Q: What does PET-OMat-S (machine-learned potential) give for tetragonal Ru2AgCu5 (space group No. 123)?
A: The lowest optical-branch frequency at the BZ center (negative for an imaginary mode) is -58.17 cm⁻¹.

Q: What does MACE-MPA-0 (machine-learned potential) give for monoclinic CsKAgSb (space group No. 11) ((001) plane strained biaxially by -3.6%)?
A: The lowest optical-branch frequency at the BZ center (negative for an imaginary mode) is 24.77 cm⁻¹.

Q: What does r2SCAN+D3(BJ) give for tetragonal Na2AgAsS4 (space group No. 82)?
A: The electron effective mass is 1.07 mₑ.

Task: estimate the PET-OMat-S (machine-learned potential) result for Sc3Pd2Ga (space group P4/mmm).
Answer: bulk modulus K 98 GPa

Task: estimate the r²SCAN result for tetragonal Cs2CaCl2I2 (space group No. 139) (+1.5% uniaxial strain parallel to [100]).
Answer: lowest optical-branch frequency at the BZ center (negative for an imaginary mode) 30.40 cm⁻¹, relative permittivity ε_r (electronic contribution, averaged over directions) 2.828 and mean long-wavelength refractive index 1.682

Q: What does PBEsol+D3(BJ) give for Zn5HgO6 (space group C2/m)?
A: The V/N is 10 Å³/atom.

Task: estimate the DD-r2SCANH result for trigonal TiSiC2 (space group No. 156) (3 GPa).
Answer: calculated band gap 1.5 eV

Task: estimate the r2SCAN+rVV10 result for rhombohedral graphite (C) (space group No. 166) (-2% uniaxial strain parallel to [11-20]).
Answer: strain energy 12.14 meV per atom and σ_uniaxial (tensile > 0) -22.64 GPa